Computed values

When the etch step (*O)(*Si)(*SiF)SiF + HF(g) → (*O)(*SiF)SiF2 + *SiH (HF breaking the Si-Si back bond; O inserted in one of its back bonds) on F-Si(100) surface (2×1, 1 F on each dimer atom) (1.18 nm² cell) is calculated with HSE06-D3(BJ)//r2SCAN+rVV10 (remark: r2SCAN+rVV10 missed its lab check on barriers), the activation barrier (from the adsorbed state) is 1.60 eV, the transition-state energy (relative to the separated reactants) is 1.24 eV and the reverse barrier is 2.50 eV. We ran optB88-vdW//r2SCAN+rVV10 on the reaction BuPO3H2 → O2P(OH)Bu* + H* (by O-H scission, opening one of the surface's Si-O bonds; BuPO3H2 = butylphosphonic acid) on amorphous SiO2 surface bearing 4.1 OH groups per nm² (1.45 nm² cell) (remark: r2SCAN+rVV10 missed its lab check on barriers; an unconfirmed saddle; one patch of a glass that a learned potential made; the slab has a lower form) and found that its activation barrier (from the adsorbed state) is 0.41 eV and its transition-state energy (relative to the separated reactants) is -1.33 eV.